Computed values

r2SCAN meta-GGA run on orthorhombic Ti₃TaO₃N (010) (#25) finished: specific surface energy = 2.04 J/m2
r2SCAN+rVV10 run on AgAu2TaTe4 (P-42m), (001) surface (remark: may be polar) finished: specific surface energy = 0.50 J/m2
r2SCAN meta-GGA run on orthorhombic SrLaRu₂O₆ (211) (#31) finished: specific surface energy = 1.37 J/m2
r2SCAN meta-GGA run on tetragonal Zr₄MoGe₃ (100) (#140) finished: specific surface energy = 2.03 J/m2
r2SCAN meta-GGA run on orthorhombic LaRhO₃ (100) finished: specific surface energy = 1.51 J/m2
r2SCAN meta-GGA run on CsBa2Sr2Ca2H5S4 (I4/mmm), (112) surface finished: specific surface energy = 0.58 J/m2
r2SCAN meta-GGA run on cubic RbTaO₃ (100) (#221) finished: specific surface energy = 0.63 J/m2
r2SCAN+rVV10 run on LaWB4 (Cmmm), (010) surface finished: specific surface energy = 2.38 J/m2
r2SCAN meta-GGA run on Ag15MgCd8AlGe7Se32 (P1), (001) surface finished: specific surface energy = 0.39 J/m2
r2SCAN+rVV10 run on orthorhombic BaY₂Sn₂Se (001) (#59) finished: specific surface energy = 0.44 J/m2
r2SCAN+rVV10 run on tetragonal GeAs₂Se₄ (100) (#84) finished: specific surface energy = 0.26 J/m2
r2SCAN meta-GGA run on tetragonal MgHfN₂ (001) (#141) finished: specific surface energy = 1.40 J/m2
r2SCAN+rVV10 run on hexagonal GdO (213̄0) (#194) finished: specific surface energy = 1.34 J/m2
r2SCAN meta-GGA run on rhombohedral InTa₄Se₈ (112̄0) (#160) finished: specific surface energy = 0.75 J/m2
r2SCAN meta-GGA run on trigonal Hf₂TaW₃ (101̄1) (#164) finished: specific surface energy = 2.62 J/m2
r2SCAN meta-GGA run on triclinic AgMg₈Cd₇Te₁₆ (31̄0) (#1) finished: specific surface energy = 0.29 J/m2
DFT (PBEsol) run on tetragonal Ta₂Ir₂AlSb (110) (#122) finished: specific surface energy = 2.38 J/m2
r2SCAN meta-GGA run on monoclinic Sc₅Zr₂Ta₃Os₁₀ (211) (#12) finished: specific surface energy = 3.02 J/m2
r2SCAN+rVV10 run on orthorhombic Cs₂WO₄ (113) (#42) finished: specific surface energy = 0.28 J/m2
r2SCAN+rVV10 run on triclinic NaWS₃ (11̄0) (#2) finished: specific surface energy = 0.33 J/m2
r2SCAN meta-GGA run on monoclinic TlNbO₄ (010) (#13) finished: specific surface energy = 0.61 J/m2
r2SCAN+rVV10 run on monoclinic In₂₃MoSe₃₀S₆ (110) (#8) finished: specific surface energy = 0.60 J/m2
r2SCAN+rVV10 run on SbTe3 (P-3m1), (11-21) surface finished: specific surface energy = 0.29 J/m2
r2SCAN meta-GGA run on LaNi2As2 (P4/nmm), (111) surface, no spin finished: specific surface energy = 1.06 J/m2